the AuAg(11-20) surface in R-3m, no. 166 (8.8 Å film) was studied in PBEsol (remark: doubtful), where its mean density of states in a window of roughly ±0.2 eV centred on E_F equals 0.250 states/eV per atom. Within PBE, the (001) surface plane of osbornite (TiN) (16.8 Å film) is found to have a mean density of states in a window of roughly ±0.2 eV centred on E_F of 0.416 states/eV per atom.